{"formula": "RbGaSbH", "sg": "P3m1", "xc": "r2SCAN+rVV10", "per-axis rms displacement of Rb atoms from equilibrium at 298 K [Å]": 0.153, "per-axis rms displacement of Ga atoms from equilibrium at 298 K [Å]": 0.119, "per-axis rms displacement of Sb atoms from equilibrium at 298 K [Å]": 0.116, "per-axis rms displacement of H atoms from equilibrium at 298 K [Å]": 0.185}
{"formula": "filled skutterudite BaPt4Ge12", "xc": "r2SCAN", "per-axis rms displacement of Ba atoms from equilibrium at 298 K [Å]": 0.093, "per-axis rms displacement of Pt atoms from equilibrium at 298 K [Å]": 0.082, "per-axis rms displacement of Ge atoms from equilibrium at 298 K [Å]": 0.097}